Computed values

r²SCAN gives Sc5Fe2Cu (space group I4/mcm) a mean spins by Hirshfeld partitioning (Fe) of 2.05 μB. r²SCAN gives Zr3Co2Au3 (space group P-62m) a mean spins by Hirshfeld partitioning (Co) of 0.84 μB. r²SCAN gives hexagonal Al<sub>3</sub>FeSc<sub>3</sub>Si<sub>2</sub> (space group #189) a mean spins by Hirshfeld partitioning (Fe) of 1.63 μB. r²SCAN predicts that tetragonal CCoRh<sub>2</sub>Sc (space group #123) has a mean spins by Hirshfeld partitioning (Co) of 0.92 μB.